DFT results

According to GGA-PBEsol, the antipolar Pbca phase of ZrO₂ with Sc and Nb substituted on 6.25% and 6.25% of the cation sites, respectively (stress-free, one quasi-random Zr28Sc2Nb2O64 cell) (remark: not checked against measurements) has a relative energy (polar Pca2_1 phase = 0) of -9.2 meV per formula unit.

At the GGA-PBEsol level, HfNi3 (space group R-3m) (r2SCAN structure) shows a v_F (Fermi-surface average) of 4.12 ×10⁵ m/s.

At the r2SCAN + a wind-force scattering model level, the jump of one solute Si atom into a neighboring Mo vacancy in Mo (space group Im3̄m) (2.73 Å jump with fractional vector 0.5, 0.5, 0.5) (remark: this method missed its lab check; its sign is often wrong in transition metals) shows an electron-wind coefficient K = Z*_wind ρ for current along the jump (negative for a push along the electron flow) of 74 μΩ cm.

At the r2SCAN meta-GGA level, an interstitial arsenic atom in β-Si₃N₄ (remark: the spin is unsure; a lower state may be missing) shows a local magnetic moment on the As atom in charge state +2, within its PAW sphere of 0.39 Bohr magnetons and a local magnetic moment on the As atom in charge state 0, within its PAW sphere of 0.35 Bohr magnetons.

At the PBE0-D3(BJ)//ωB97X-D3(BJ) level, gaseous RhF5⁻ (doublet, anion of: rhodium pentafluoride) shows an electronic energy of the quartet relative to the doublet of 0.43 eV.

According to r2SCAN+rVV10, the etch step (*O)3Si(CH3) + HF(g) + NH3(g) → (*O)2SiF(CH3) + *OH + NH3(g) (HF breaking the Si-O back bond, with NH3 as the proton's relay) on amorphous SiO₂ functionalized with Si-CH₃ at 4.1 groups per nm² (at the Si that starts bonded to O at 1.61, O at 1.64, O at 1.66 and C at 1.84 Å, whose 1.66 Å bond breaks, 1.45 nm² cell) (remark: one patch of a glass that a learned potential made; one site of one small amorphous model) has a calculated HOMO–LUMO gap of the thin slab before the step, including surface states of 6.14 eV.

At the harmonic transition-state theory on optB88-vdW//rev-vdW-DF2 level, CH₃CHCH₂* → CH₂CHCH₂* + H* on Cu(111) (remark: the same calculation in rev-vdW-DF2 missed its lab check on barriers) shows a base-10 logarithm of the forward reaction rate constant in s⁻¹ at 200 °C of 2.0, a base-10 logarithm of the forward reaction rate constant in s⁻¹ at 300 °C of 3.8, a base-10 logarithm of the forward reaction rate constant in s⁻¹ at 400 °C of 5.1, a lg(k_rev/s⁻¹) at 300 °C, site-normalised, unit coverages of 6.9 and a log10 γ at 300 °C, γ = reaction probability per gas-surface collision of -8.7.

At the RPBE//r2SCAN+rVV10 level, the removal of one surface atom as AgI(g) on I/Ag(111) with 4.6 I atoms nm⁻² adsorbed on the originally clean surface (0.86 nm² cell) (remark: not checked against measurements; an upper bound) shows a removal energy at the easiest site found, with any ligands taken from the surface of 1.78 eV.

According to r2SCAN meta-GGA, the (301)[010] symmetric tilt grain boundary in θ-CuAl2 (remark: not checked against measurements; may include another fault beside the boundary) has a grain boundary formation energy of 0.508 J/m² and an interfacial excess volume per unit area of -0.04 Å.

According to r2SCAN meta-GGA, an In atom (bonded to 6 O; 3.65 Å from the defect) at interstitial H (charge -1; as H on metal; nearest metals Ga at 1.6 Å, Ga at 2.0 Å, Zn at 2.6 Å, Zn at 3.1 Å and In at 3.3 Å) in amorphous multicomponent oxide with In, Ga and Zn cations in a mole ratio of 2:1:3 (remark: not checked against measurements; a learned potential made the glass; usually not the lowest form at this charge; without the cell's charged background, about 0.2 eV higher per unit of positive charge; with the core hole its sign may differ) has an initial-state chemical shift of the In 1s binding energy from its mean in the defect-free film of 0.21 eV and an In 1s BE shift (initial state only, same atom, defective minus pristine) of -0.07 eV.

At the TASK level, near-interfacial V_O defect with one H atom added, a-HfO₂ on a-InGaZn₄O₇ (1.8 Å into the amorphous HfO2 from interface 1) (remark: one site in one model; a metastable level in HSE06; includes a wider rearrangement of the stack; the same calculation in HSE06 missed its lab check) shows a (+2/+1) charge transition level above the VBM of amorphous InGaZn₄O₇ of 0.51 eV.

At the DD-r2SCAN level, Au on Si's site next to In on Si's site in diamond cubic Si (space group Fd-3m) (net spin 1 μB at charge -1 and 0 μB at charge -2) shows a (-2/-1) double acceptor level above the valence band of 1.09 eV and a (-2/-1) double acceptor level below the conduction band of 0.06 eV.

According to HSE06 hybrid DFT, a gallium monovacancy in beta-Ga₂O₃ (space group C2/m) (on the Ga site with 4 O neighbours at a mean 1.84 Å, net spin 1 μB at charge -2 and 0 μB at charge -3, in a metastable form at charge -2) (remark: one charge is never the lowest (negative U); such values missed their lab check) has a spectral width of the emission at T = 0 K (e⁻ capture, initial q = -2) of 0.64 eV.

At the r2SCAN+rVV10 level, a free-standing (100) slab of polar orthorhombic (Pca21) ZrO₂ with 6 cation layers (polar axis c, with 2 × (O replaced by NH) on each face per 26 Å² cell) (remark: not checked against measurements; sensitive to the arrangement of H; the k-mesh can miss a band edge) shows an IP (average of both sides) of 5.50 eV, a mean electron affinity of the two faces of 2.19 eV and a calculated energy gap (counting any surface states) of 3.3 eV.

At the optB86b-vdW on r2SCAN geometries level, dissolved Si in TiC (space group Fm3̄m) (rich limits set by the pure elements or spontaneous vacancies, ignoring other compounds) (remark: not checked against measurements) shows an equilibrium E_a for interstitial diffusion from the ground-state site, Ti-rich of 5.48 eV and an equilibrium E_a for interstitial diffusion from the ground-state site, C-rich of 5.51 eV.

According to PBEsol ΔSCF on r2SCAN+rVV10 geometries, an S atom (bonded to H and C, and to Ga of the surface) of intact adsorbed EtSH on clean (110)-oriented GaAs surface (coverage 0.74 per nm²) (remark: its lab check passed, but had no case like this) has a S 2p3/2 core ionization energy (relative to the vacuum level of the surface with no adsorbate, calibrated using one experimental peak) of 168.50 eV.

At the LAK level, BaIn₂ (space group Imma) (r2SCAN structure, axes a < b < c) shows an areal ballistic conductance for transport normal to the (001) plane of 0.0974 ×10¹⁵ S/m², an areal ballistic conductance for transport normal to the (100) plane of 0.134 ×10¹⁵ S/m², an areal ballistic conductance for transport normal to the (010) plane of 0.0819 ×10¹⁵ S/m², an areal ballistic conductance for transport normal to the (110) plane of 0.126 ×10¹⁵ S/m², an areal ballistic conductance for transport normal to the (101) plane of 0.130 ×10¹⁵ S/m² and an areal ballistic conductance for transport normal to the (011) plane of 0.0955 ×10¹⁵ S/m².

At the r2SCAN+rVV10//rev-vdW-DF2 level, monoclinic Pt₃Si shows a formation energy per atom of -0.5 eV/atom. Experimentally, Pt3Si (phase not stated) has a formation enthalpy of -210.9 kJ/mol, or -0.5464 eV/atom.

At the r2SCAN+rVV10 level, a full inhibitor layer of ethanol (bound by EtOH + OH* → C2H5O* + H2O) on Mo native oxide, modeled as a-MoO₃ with 4.1 OH/nm² (1.46 nm² cell, 3.4 molecules per nm²) (remark: one patch of a glass that a learned potential made) shows a widest opening diameter with the most weakly bound molecule removed of 5.2 Å, a fractional coverage based on van der Waals radii of 0.58, a largest gap diameter of 3.5 Å and a mean height of the topmost atoms of the molecules above the surface of 1.8 Å.

According to optB88-vdW//rev-vdW-DF2, N/Ti-terminated TiN(100) with adsorbed Ti(NH₂)I₂ (remark: the same calculation in rev-vdW-DF2 missed its lab check) has a formation energy (reference phases: Ti(s), HI(g), NH₃(g), H₂(g)) of -5.60 eV.

According to r2SCAN-D4//ωB97X-D3(BJ), the ZnCl⁺ + NSi₂H₆ + 2e⁻ channel in electron ionization of gas-phase ZnCl(NSi₂H₆) (remark: not checked against measurements) has a thermochemical onset at 0 K of 12.78 eV.

At the B3LYP-D4/C-PCM level, the fourth intermediate in the aqueous cleavage of the Si-N bond of Si(NH2)F2-NHSiH3 (a cluster model of silicon nitride) by water (helped by H3PO4) (3 further explicit waters, etchant at 1 mol/L, associative path; at this point: adduct) shows a Si–N distance to the leaving group of 1.966 Å.

At the ωB97M-V//PBE0-D3(BJ) level, the gas-phase reaction GeCl3(NHEt) → GeCl3(NH2) + C2H4 (remark: not checked against measurements) shows a molar enthalpy of reaction, Δ_rH_m, at 298 K of 70.8 kJ mol⁻¹, a Gibbs free energy of reaction at 298 K and 1 bar of 23 kJ mol⁻¹, a Gibbs free energy of reaction at 500 K and 1 bar of -12 kJ mol⁻¹ and a Gibbs free energy of reaction at 700 K and 1 bar of -46 kJ mol⁻¹.

At the r2SCAN-D4//ωB97X-D3(BJ) level, the dissociative attachment process e + GeCl₄(NH₃) → Cl⁻ + GeCl₃(NH₃) in the gas phase (remark: not checked against measurements) shows a thermochemical onset at 0 K of -0.31 eV.